ordered WTe₁.₂₅Se₀.₇₅, freestanding sheet by Stillinger-Weber (force field) (remark: doubtful: the cell and its end members may not have kept one structure) -> enthalpy of mixing from the two-dimensional end members WTe₂ and WSe₂ of the same structure type 26.63 meV atom⁻¹